Task: estimate the r²SCAN molecular dynamics result for one impact of a neutral 25 eV Ar atom on β-Si₃N₄(0001) with 6.0 NH₂ and 6.0 NH per nm² and a NH₂-for-Cl exchange density of 4.0 nm⁻² (incident along the normal, aimed at a point 0.1 Å from the highest Si atom, on a line that passes 0.53 Å from H 0.8 Å above the top and 0.93 Å from N at the top, slab at 0 K) (remark: not checked against measurements; one trajectory, not a mean).
Answer: final count N_broken of broken slab bonds 0.00

Q: What does r²SCAN molecular dynamics give for one impact of a neutral 25 eV Ar atom on α-quartz SiO2(0001) with 9.7 geminal silanols per nm², after 9.7 exchanges per nm² of OH for F (incident along the normal, aimed at a point 0.1 Å from the highest Si atom, on a line that passes 0.91 Å from F 1.3 Å above the top and 0.10 Å from Si at the top, slab at 0 K) (remark: not checked against measurements; one trajectory, not a mean)?
A: The final count N_broken of broken slab bonds is 0.00.

Task: estimate the r²SCAN molecular dynamics result for one impact of a neutral 12 eV H atom on pristine Si(100) in the p(2×2) asymmetric-dimer structure (incident along the normal, on a line that passes 1.79 Å from Si at the top and 0.84 Å from Si 1.4 Å below the top, slab at 0 K) (remark: not checked against measurements; the slab is thin for this impact; one trajectory, not a mean).
Answer: final count N_broken of broken slab bonds 0.00